Simulation summary

When orthorhombic Sc3RuC4 [Immm, #71] (r2SCAN-optimized geometry with lattice parameters a < b < c) is calculated with r2SCAN + spin-orbit coupling + Boltzmann transport with a constant mean free path (remark: the same calculation in r2SCAN missed its lab check; the lattice has imaginary phonons at 295 K in one or more functionals; the mean Hall coefficient's sign depends on the scattering that is assumed; so anisotropic that a polycrystal's value can lie far from the mean), the apparent carrier concentration from the magnitude of the mean Hall coefficient at 295 K is 2.65 ×10²² cm⁻³ and the Hall mobility μH at 295 K per nanometer of mean free path is 0.945 cm²/Vs. We ran HSE06 + Boltzmann transport with a constant mean free path on orthorhombic LaNi [Cmcm, #63] (after r2SCAN structural relaxation, unit cell with a < c < b) (remark: the same calculation in r2SCAN missed its lab check; so anisotropic that a polycrystal's value can lie far from the mean) and found that its apparent carrier concentration from the magnitude of the mean Hall coefficient at 295 K is 5.95 ×10²² cm⁻³ and its Hall mobility μH at 295 K per nanometer of mean free path is 0.855 cm²/Vs. We ran r2SCAN + spin-orbit coupling + Boltzmann transport with a constant mean free path on ZrRhSn [P-62c] (r2SCAN structure) (remark: the same calculation in r2SCAN missed its lab check; so anisotropic that a polycrystal's value can lie far from the mean) and found that its apparent carrier concentration from the magnitude of the mean Hall coefficient at 295 K is 0.508 ×10²² cm⁻³ and its Hall mobility μH at 295 K per nanometer of mean free path is 3.47 cm²/Vs. We ran HSE06 + Boltzmann transport with a constant mean free path on C14 HfOs2 (relaxed using the r2SCAN functional) (remark: the same calculation in r2SCAN missed its lab check) and found that its apparent carrier concentration from the magnitude of the mean Hall coefficient at 295 K is 7.01 ×10²² cm⁻³ and its Hall mobility μH at 295 K per nanometer of mean free path is 0.541 cm²/Vs.